According to HSE06 (CP2K, on relaxed structures, arrangements: 3, test path: True), Si hopping along Si²⁺-O-Si⁴⁺ at a Si(110)/SiO2 interface, model A (across 2: Si-O-Si 128°) has a migration energy barrier of 1.58 eV. At the r2SCAN (VASP, on a learned potential's structure, spin orbit: False) level, As hopping along Si⁰-Si²⁺-O at a Si(110)/SiO2 interface, model E (entry 30: Si-Si 2.35 Å, Si-O-Si 138°) at +1.0% strain shows a migration energy barrier of 0.71 eV. At the PET-MAD (a learned potential) level, S hopping along Si³⁺-O-Si⁴⁺ at a Si(110)/SiO2 interface, model C (across 12: Si-O-Si 136°) shows a migration energy barrier of 0.8 eV. At the HSE06 (CP2K, on relaxed structures, mesh: 1, relaxer: hse06) level, the Si¹⁺–Si¹⁺–O diffusion pathway for B in Si(110)/SiO2 interface model A (entry 30, d_Si–Si = 2.36 Å, θ_Si–O–Si = 143°) strained by -1.2% shows a migration energy barrier of 1.02 eV.